Simulation summary

Calculations on Cd2Zn2S3Se [Cmm2] (+2.4% uniaxial strain along [010]) with WC yield a mean atomic volume of 22.7 Å³ per atom.

With DFT-HSE06, we obtain for tetragonal Cu₂Zn₃V [P4/mmm, No. 123] an enthalpy of formation of -0.08 eV per atom.

With DFT-HSE06, we obtain for rhombohedral ZnMgSSe [R3m, No. 160] (+1.5% biaxial strain in the (10-10) plane) a calculated band gap of 2.58 eV.

With DFT-r2SCAN, we obtain for trigonal Mg₂Ag₂Sr₃P₄ [P-3m1, No. 164] a mean atomic volume of 23.4 Å³ per atom.

Calculations on hexagonal GaAl₂PdSr₂ [P-6m2, No. 187] with DFT-HSE06 yield a mean atomic volume of 25.8 Å³ per atom.

Calculations on monoclinic SnCdCu₂SSe₃ [Cm, No. 8] (+2% uniaxial strain along [010]) with DFT (LDA) yield a strain energy Es of 1.951 meV atom⁻¹ and a σ_uniaxial (tensile > 0) of 1.465 GPa.

With OFR2, we obtain for tetragonal ZnInY₄ [P4/mmm, No. 123] (on the lattice of Y4AuZn) a mean density of states in a window of roughly ±0.2 eV centred on EF of 1.137 states/eV per atom.

Calculations on rhombohedral Cu₃K₃Sb₂ [R-3m, No. 166] with DFT (LDA) yield a mean atomic volume of 25.3 Å³ per atom.

Calculations on hexagonal Ag₅Sr [P6/mmm, No. 191] (-3% biaxial strain in the (11-20) plane) with SCAN+rVV10 yield a mean density of states in a window of roughly ±0.2 eV centred on EF of 0.385 states/eV per atom, a strain energy Es of 11.16 meV atom⁻¹ and an average in-plane stress (σxx + σyy)/2 (tensile > 0) of -3.091 GPa.

With DFT-PBEsol, we obtain for tetragonal PdTaTiHf [P4mm, No. 99] an intrinsic resistivity at 300 K of 26.1 micro-ohm cm.

Calculations on Cu3PSe4 [P-43m] (-1% biaxial strain in the (001) plane) with MGGAC yield a mean density of states in a window of roughly ±0.2 eV centred on EF of 0.258 states/eV per atom.

With SG4, we obtain for hexagonal Sn₃RhIr₂Mg₃ [P-62m, No. 189] a mean atomic volume of 17.6 Å³ per atom.